Calculated properties

| crystal | symmetry | case | method | remark | result |
|---|---|---|---|---|---|
| wurtzite AlN | P6_3mc | S_N-Hf_Al complex, in its lowest form at each charge | DFT-HSE06 | the pair may not be bound; not checked against measurements | (+2/+1) charge transition level above the VBM at -1.5% hydrostatic volume change 3.803 eV; (+2/+1) charge transition level above the VBM at +1.5% hydrostatic volume change 3.796 eV; ε(+2/+1) − E_VBM at -2% biaxial (001) strain 3.864 eV; ε(+2/+1) − E_VBM at +2% biaxial (001) strain 3.714 eV; ε(+2/+1) − E_VBM for the lowest-energy orientation under [100] uniaxial stress at -1% strain 3.803 eV; ε(+2/+1) − E_VBM for the lowest-energy orientation under [100] uniaxial stress at +1% strain 3.763 eV |
| 4H-SiC | - | O_i-Be_Si complex, in its lowest form at each charge | DFT-HSE06 | its two charges lie on unlike sites or axes; not checked against measurements | (0/-1) charge transition level above the VBM at -1.5% hydrostatic volume change 1.486 eV; (0/-1) charge transition level above the VBM at +1.5% hydrostatic volume change 1.331 eV; ε(0/-1) − E_VBM at +2% biaxial (001) strain 1.030 eV; ε(0/-1) − E_VBM for the lowest-energy orientation under [100] uniaxial stress at -1% strain 1.479 eV; ε(0/-1) − E_VBM for the lowest-energy orientation under [100] uniaxial stress at +1% strain 1.358 eV |
| m-HfO2 | - | Y_Hf-S_O complex, in its lowest form at each charge | DFT-HSE06 | not checked against measurements | (+1/-1) charge transition level above the VBM at -1.5% hydrostatic volume change 2.264 eV; (+1/-1) charge transition level above the VBM at +1.5% hydrostatic volume change 2.385 eV; ε(+1/-1) − E_VBM at -2% biaxial (001) strain 2.540 eV; ε(+1/-1) − E_VBM at +2% biaxial (001) strain 2.218 eV; ε(+1/-1) − E_VBM under [100] uniaxial stress at -1% strain 2.286 eV; ε(+1/-1) − E_VBM under [100] uniaxial stress at +1% strain 2.365 eV |
| hexagonal GaN | - | Fe_Ga-As_N complex, in its lowest form at each charge | DFT-HSE06 | not checked against measurements | (+1/0) charge transition level above the VBM at -1.5% hydrostatic volume change 1.211 eV; (+1/0) charge transition level above the VBM at +1.5% hydrostatic volume change 1.150 eV; ε(+1/0) − E_VBM at -2% biaxial (001) strain 1.005 eV; ε(+1/0) − E_VBM at +2% biaxial (001) strain 1.190 eV; ε(+1/0) − E_VBM for the lowest-energy orientation under [100] uniaxial stress at -1% strain 1.115 eV; ε(+1/0) − E_VBM for the lowest-energy orientation under [100] uniaxial stress at +1% strain 1.170 eV |
| Si-I | - | S_Si-S_Si complex, in its lowest form at each charge | DFT-HSE06 | - | (+2/+1) charge transition level above the VBM at -1.5% hydrostatic volume change 0.769 eV; (+2/+1) charge transition level above the VBM at +1.5% hydrostatic volume change 0.797 eV; (+2/+1) transition level above the valence band maximum under -2% biaxial (001) in-plane strain, for the lowest-energy orientation 0.617 eV; (+2/+1) transition level above the valence band maximum under +2% biaxial (001) in-plane strain, for the lowest-energy orientation 0.580 eV; ε(+2/+1) − E_VBM for the lowest-energy orientation under [110] uniaxial stress at -1% strain 0.714 eV; ε(+2/+1) − E_VBM for the lowest-energy orientation under [110] uniaxial stress at +1% strain 0.771 eV |
| cubic GaP | - | Mg_Ga-Cd_Ga complex, in its lowest form at each charge | DFT-HSE06 | the pair may not be bound; not checked against measurements | (-1/-2) charge transition level above the VBM at -1.5% hydrostatic volume change 0.498 eV; (-1/-2) charge transition level above the VBM at +1.5% hydrostatic volume change 0.490 eV; (-1/-2) transition level above the valence band maximum under -2% biaxial (001) in-plane strain, for the lowest-energy orientation 0.500 eV; (-1/-2) transition level above the valence band maximum under +2% biaxial (001) in-plane strain, for the lowest-energy orientation 0.397 eV; ε(-1/-2) − E_VBM for the lowest-energy orientation under [110] uniaxial stress at -1% strain 0.495 eV; ε(-1/-2) − E_VBM for the lowest-energy orientation under [110] uniaxial stress at +1% strain 0.475 eV |
| zinc-blende AlAs | F-43m | vanadium incorporated on the Al sublattice, in its lowest form at each charge | DFT-HSE06 | not checked against measurements | (0/-1) charge transition level above the VBM at -1.5% hydrostatic volume change 1.678 eV; (0/-1) charge transition level above the VBM at +1.5% hydrostatic volume change 1.627 eV; (0/-1) transition level above the valence band maximum under -2% biaxial (001) in-plane strain, for the lowest-energy orientation 1.591 eV; (0/-1) transition level above the valence band maximum under +2% biaxial (001) in-plane strain, for the lowest-energy orientation 1.455 eV; ε(0/-1) − E_VBM for the lowest-energy orientation under [110] uniaxial stress at -1% strain 1.590 eV; ε(0/-1) − E_VBM for the lowest-energy orientation under [110] uniaxial stress at +1% strain 1.593 eV |
| ZB GaAs | - | Au_Ga, in its lowest form at each charge | DFT-HSE06 | - | (-1/-2) charge transition level above the VBM at -1.5% hydrostatic volume change 0.725 eV; (-1/-2) charge transition level above the VBM at +1.5% hydrostatic volume change 0.696 eV; (-1/-2) transition level above the valence band maximum under -2% biaxial (001) in-plane strain, for the lowest-energy orientation 0.723 eV; (-1/-2) transition level above the valence band maximum under +2% biaxial (001) in-plane strain, for the lowest-energy orientation 0.673 eV; ε(-1/-2) − E_VBM for the lowest-energy orientation under [110] uniaxial stress at -1% strain 0.703 eV; ε(-1/-2) − E_VBM for the lowest-energy orientation under [110] uniaxial stress at +1% strain 0.703 eV |
| sapphire (Al2O3) | - | Si_Al-Ga_Al complex, in its lowest form at each charge | DFT-HSE06 | its two charges lie on unlike sites or axes; not checked against measurements | (+1/-1) charge transition level above the VBM at -1.5% hydrostatic volume change 7.138 eV; (+1/-1) charge transition level above the VBM at +1.5% hydrostatic volume change 6.872 eV; ε(+1/-1) − E_VBM at -2% biaxial (001) strain 7.295 eV; ε(+1/-1) − E_VBM at +2% biaxial (001) strain 6.500 eV; ε(+1/-1) − E_VBM for the lowest-energy orientation under [100] uniaxial stress at -1% strain 7.055 eV; ε(+1/-1) − E_VBM for the lowest-energy orientation under [100] uniaxial stress at +1% strain 6.915 eV |
| rutile SnO2 | P42/mnm | Ca on Sn's site, in its lowest form at each charge | DFT-HSE06 | the supercell may bias an open shell's anisotropy; not checked against measurements | (0/-1) charge transition level above the VBM at -1.5% hydrostatic volume change 0.891 eV; (0/-1) charge transition level above the VBM at +1.5% hydrostatic volume change 0.900 eV; ε(0/-1) − E_VBM at -2% biaxial (001) strain 0.890 eV; ε(0/-1) − E_VBM at +2% biaxial (001) strain 0.916 eV; ε(0/-1) − E_VBM under [100] uniaxial stress at -1% strain 0.897 eV; ε(0/-1) − E_VBM under [100] uniaxial stress at +1% strain 0.898 eV |